Calculated properties

[r²SCAN+rVV10] SiO2 (amorphous, 4.1 surface OH per nm²), Hf atom (in a molecule with no bond to the surface; bonded to O and 11 C) of intact adsorbed Hf(MeCp)2Me(OMe), areal coverage of 0.69 per square nanometer (remark: one small patch, and a learned potential made the glass; the surface is metastable, as it has a lower form): bond length d(Hf-O) = 2.01 Å, minimum Hf–C bond length = 2.24 Å, maximum bond distance r_max(Hf–C) = 2.55 Å, height along the surface normal, measured from the adsorbate-free slab's topmost heavy atom = 0.9 Å